First-principles data

The reaction O-H* + SiMe3(NHSiMe3) → O-SiMe3* + SiMe3(NH2) (SiMe3(NHSiMe3) = hexamethyldisilazane) on a-SiO2 with a surface OH coverage of 4.1 per nm² (1.45 nm² surface unit cell, gas-phase pressure of 10 Pa) was studied in transition-state theory on rev-vdW-DF2//r²SCAN+rVV10 (remark: this method missed its lab check on sticking probabilities; one patch of a glass that a learned potential made; the reference surface relaxed to a lower form; the slab has a lower form), where its log10 of the net rate per site in s⁻¹ at 150 °C, ignoring competing reactions equals 1.7, its log10 of the net rate per site in s⁻¹ at 250 °C, ignoring competing reactions equals 0.7, its log10 of the net rate per site in s⁻¹ at 350 °C, ignoring competing reactions equals 0.1 and its log10 of the net rate per site in s⁻¹ at 450 °C, ignoring competing reactions equals -0.4.

Within transition-state theory on rev-vdW-DF2//r²SCAN+rVV10, the reaction Hf(OtBu)4 → C16H35HfO4* + H* (by C-H scission; Hf(OtBu)4 = tetrakis(tert-butoxo)hafnium) at a full inhibitor layer of butylphosphonic acid (bound by BuPO3H2 → PC4H10O3* + ½ H2; 5.7 per nm²), less one molecule per cell, on bare Ru(0001) (1.57 nm² cell, gas at 10 Pa) (remark: not checked against measurements; from a constrained structure, not a true saddle; the final products' energy is unknown; the reference layer relaxed to a lower form; with estimated vibrations) is found to have a log10 of the net rate per site in s⁻¹ at 150 °C, ignoring competing reactions of -47.5, a log10 of the net rate per site in s⁻¹ at 250 °C, ignoring competing reactions of -39.5 and a log10 of the net rate per site in s⁻¹ at 350 °C, ignoring competing reactions of -34.1.

The reaction HfCl4 → HfCl3* + Cl* at a full inhibitor layer of pyrrole (bound by pyrrole → C4H4N* + ½ H2; 4.7 per nm²) on bare W(110) (1.48 nm² cell, gas at 10 Pa) was studied in transition-state theory on r²SCAN+rVV10 (remark: not checked against measurements; the product can fall back, so it assumes a further step that takes 1 s; with estimated vibrations), where its log10 of the net rate per site in s⁻¹ at 150 °C, ignoring competing reactions equals -18.4, its log10 of the net rate per site in s⁻¹ at 250 °C, ignoring competing reactions equals -17.5 and its log10 of the net rate per site in s⁻¹ at 350 °C, ignoring competing reactions equals -16.9.

Within transition-state theory on rev-vdW-DF2//r²SCAN+rVV10, the reaction O-H* + Ru(EtCp)2 → O-Ru(EtCp)* + EtCpH (Ru(EtCp)2 = bis(ethylcyclopentadienyl)ruthenium) at a full inhibitor layer of trimethoxy(propyl)silane (bound by Si(nPr)(OMe)3 + H* → SiC5H13O2* + CH4O; 2.5 per nm²) on a-HfO2 with a surface OH coverage of 6.7 per nm² (1.19 nm² surface unit cell, gas-phase pressure of 10 Pa) (remark: not checked against measurements; from a constrained structure, not a true saddle; one patch of a glass that a learned potential made; the final products' energy is unknown; with estimated vibrations) is found to have a log10 of the net rate per site in s⁻¹ at 150 °C, ignoring competing reactions of -50.0, a log10 of the net rate per site in s⁻¹ at 250 °C, ignoring competing reactions of -40.8 and a log10 of the net rate per site in s⁻¹ at 350 °C, ignoring competing reactions of -34.6.

The reaction AcOH → OAc* + H* (by O-H scission, opening one of the surface's Si-N bonds; AcOH = acetic acid) on β-Si3N4(0001) slab carrying 6.0 OH and 6.0 NH surface groups per nm² (1.50 nm² surface unit cell, gas-phase pressure of 10 Pa) was studied in transition-state theory on optB88-vdW//r²SCAN+rVV10 (remark: r2SCAN+rVV10 missed its lab check on sticking probabilities; a higher saddle may lie on the way; a lower path may exist; the product can fall back, so it assumes a further step that takes 1 s; the slab has a lower form; with estimated vibrations), where its log10 of the net rate per site in s⁻¹ at 150 °C, ignoring competing reactions equals -22.2, its log10 of the net rate per site in s⁻¹ at 250 °C, ignoring competing reactions equals -20.6, its log10 of the net rate per site in s⁻¹ at 350 °C, ignoring competing reactions equals -19.6 and its log10 of the net rate per site in s⁻¹ at 450 °C, ignoring competing reactions equals -18.8.

The reaction [C3H4F3S]* + MoCl5 → Cl* + [C3H4F3S]MoCl4 at a full inhibitor layer of CF3C2H4SH (bound by CF3C2H4SH + OH* → C3H4SF3* + H2O; 2.7 per nm²), less one molecule per cell, on a-Al2O3 with a surface OH coverage of 7.2 per nm² (1.11 nm² surface unit cell, gas-phase pressure of 10 Pa) was studied in transition-state theory on HSE06-D3(BJ)//r²SCAN+rVV10 (remark: not checked against measurements; from a constrained structure, not a true saddle; one patch of a glass that a learned potential made; the products lie above the transition state; the slab has a lower form; with estimated vibrations), where its log10 of the net rate per site in s⁻¹ at 250 °C, ignoring competing reactions equals 4.1, its log10 of the net rate per site in s⁻¹ at 400 °C, ignoring competing reactions equals 4.1 and its log10 of the net rate per site in s⁻¹ at 550 °C, ignoring competing reactions equals 4.0.

The reaction C6H11* + H2 → C6H12 + H* at a full inhibitor layer of 3-hexyne (bound by hexyne + H* → C6H11*; 2.8 per nm²) on Cu native-oxide surrogate, Cu2O(100) with 5.6 bridging OH per square nanometer (1.43 nm² surface unit cell, gas-phase pressure of 10 Pa) was studied in transition-state theory on rev-vdW-DF2//r²SCAN+rVV10 (remark: r2SCAN+rVV10 missed its lab check on layers' densities and losses; a spin crossing wasn't calculated; with estimated vibrations), where its log10 of the net rate per site in s⁻¹ at 150 °C, ignoring competing reactions equals -19.2, its log10 of the net rate per site in s⁻¹ at 250 °C, ignoring competing reactions equals -14.8, its log10 of the net rate per site in s⁻¹ at 350 °C, ignoring competing reactions equals -11.8 and its log10 of the net rate per site in s⁻¹ at 450 °C, ignoring competing reactions equals -9.6.

The reaction [C4H9S]* + Ta(NMe2)5 → NMe2* + [C4H9S]Ta(NMe2)4 (Ta(NMe2)5 = pentakis(dimethylamido)tantalum) at a full inhibitor layer of butanethiol (bound by BuSH → C4H9S* + ½ H2; 6.1 per nm²), less one molecule per cell, on clean Cu(111) surface (1.48 nm² surface unit cell, gas-phase pressure of 10 Pa) was studied in transition-state theory on rev-vdW-DF2//r²SCAN+rVV10 (remark: not checked against measurements; a surface atom is drawn up, over an unknown barrier; an inhibitor lifts off the surface, over an unknown barrier; from a constrained structure, not a true saddle; includes a rearrangement of the surface; the final products' energy is unknown; the top may be a constrained point on the way into the layer; with estimated vibrations), where its log10 of the net rate per site in s⁻¹ at 150 °C, ignoring competing reactions equals -27.0, its log10 of the net rate per site in s⁻¹ at 250 °C, ignoring competing reactions equals -22.2 and its log10 of the net rate per site in s⁻¹ at 350 °C, ignoring competing reactions equals -18.9.